First-principles data

W (110), bare, reaction HfCp(NMe2)3 → C11H22HfN3* + H* (by C-H scission; HfCp(NMe2)3 = (cyclopentadienyl)tris(dimethylamido)hafnium) at a full inhibitor layer of (dimethylamino)trimethylsilane (bound by SiMe3(NMe2) → SiC5H14N* + ½ H2; 2.0 per nm²), less one molecule per cell,, 1.48 nm² supercell by optB88-vdW//r2SCAN+rVV10 (remark: not checked against measurements; an unconfirmed saddle) -> ΔE‡ relative to the separated reactants -0.96 eV, reaction barrier from the adsorbed state 0.93 eV, change in transition-state energy due to the inhibitor (inhibited − uninhibited, most favorable site on each) 1.56 eV
theta-Al2O3 (C2/m), F on O's site next to a vacancy of O, in the lowest form on its migration path by DFT (PBEsol) (remark: the pair may not be bound; a rival form or path lies close; not checked against measurements) -> lowest principal value of the elastic dipole tensor for q = +3, E_F = E_VBM (positive = expansive) -0.7 eV, middle principal elastic dipole moment at charge +3, Fermi level at VBM (sign convention: positive expands the crystal) 4.8 eV, largest elastic dipole eigenvalue at charge +3, Fermi energy at the valence-band maximum (positive if the lattice expands) 14.4 eV
an O vacancy with added N near the interface of amorphous Al2O3 on amorphous InGaZnO4, 1.6 Å into the amorphous InGaZnO4 from interface 2 by hybrid DFT (HSE06) (remark: one site in one model; this method missed its lab check) -> isotropic part of the 14N hyperfine tensor at the atom with the largest spin, charge state +3 21.4 MHz
gaseous ZnEt(SiMe3), name: ethyl(trimethylsilyl)zinc by ωB97M-V//ωB97X-D3(BJ) (remark: not checked against measurements) -> ionization energy without geometry relaxation 8.03 eV, adiabatic ionization energy (AIE) 7.48 eV
threefold-coordinated Si atom with one dangling bond and three N neighbours, near the interface between Si3N4 and the polar faces of GaN, 1.0 Å into the amorphous Si3N4 from interface 2, the N face, (000-1), of GaN against Si3N4, total charge 0, reaction: Si-H + H′2 → Si-H′ + HH′ by RPBE (remark: one path at one site in one model; not checked against measurements) -> initial-state energy relative to the isolated neutral passivated site and gas-phase H2 1.23 eV, ΔE_TS relative to a lone neutral passivated DB and H2 gas 2.87 eV, relative energy of the final state (zero = neutral passivated site alone + H2 gas) 0.52 eV
metallic rhodium (#225), [010]-oriented step edge on the (100) face, unreconstructed, monatomic step, from vicinal (701), terrace width 13.2 Å by DFT (PBEsol) -> reduction in step energy per period due to relaxation 94 meV, additional missing neighbours per period along the step compared with the terraces (within 3.20 Å) 2, period along the step edge 3.77 Å, height difference between adjacent terraces 1.89 Å
O interstitial in an amorphous In-Zn mixed oxide (In:Zn = 5:1 by moles of metal), where at net charge 0 the defect is a peroxide dumbbell, its two O ends bound to In at 2.11/2.17 Å and 2.12/2.16 Å respectively by HSE06 (relaxed in HSE06) (remark: a learned potential made the glass; not checked against measurements, and a related check on crystals missed; one site in one model; includes a lasting rearrangement of the glass) -> (-2/0) CTL above the VBM 1.67 eV
amorphous multicomponent oxide with In, Ga and Zn cations in a mole ratio of 5:1:6, O atom (bonded to 1 In and 3 Zn at 1.88 to 2.32 Å), defect-free, melt-quenched sample 1 by DFT (r2SCAN) (remark: such values missed their lab check; a learned potential made the glass) -> C_Q(¹⁷O) 3.57 MHz, EFG asymmetry parameter η 0.89